{"formula": "monoclinic As5Te7I", "sg": "Cm, monoclinic", "xc": "DFT-HSE06", "calculated min. direct gap [eV]": 0.78}
{"formula": "tetragonal CaCl2", "sg": "P42/nmc, tetragonal", "xc": "DFT-HSE06", "calculated min. direct gap [eV]": 6.32, "experiment": "CaCl2 (Pnnm): band gap 10.5 eV (single crystal, XPS and quantum yield)"}
{"formula": "wurtzite ZnS", "xc": "DFT-HSE06", "calculated min. direct gap [eV]": 3.35, "D_calc [g/cm^3]": 4.05, "energy relative to competing phases [meV per atom]": -603, "experiment": "band gap 3.91 eV (2H, 2 K, gap at Gamma), density 4.09 g/cm³ (wurtzite 2H, X-ray density)"}
{"formula": "orthorhombic Tl2IBr", "sg": "Cmcm, orthorhombic", "xc": "DFT-HSE06", "calculated min. direct gap [eV]": 2.56}